{"compound": "hafnium tantalum carbide (HfTa4C5)", "space_group": "C2/m", "system": "(100) slab, slab thickness = 13.7 Å", "method": "PBEsol", "avg. NN distance r_NN [Å]": 2.135, "separation of the film's two opposite outermost atomic planes [Å]": 12.52, "minimum interatomic distance [Å]": 2.004}
{"compound": "ordered Hf0.5Ti0.5O2", "system": "slab cut parallel to the (001) plane, thickness: approx. 7 Å, indexing: ordered cell", "method": "HSE06", "IP [eV]": 8.23}
{"compound": "intermetallic RuCuAl4", "space_group": "R-3m", "system": "(11-20) slab, slab thickness = 4.1 Å", "method": "r²SCAN", "avg. NN distance r_NN [Å]": 2.430, "separation of the film's two opposite outermost atomic planes [Å]": 2.189, "minimum interatomic distance [Å]": 2.397}
{"compound": "Ga3As2Bi", "space_group": "Cm", "method": "PET-MAD-S 1.6 (machine-learned potential)", "K_0 [GPa]": 54}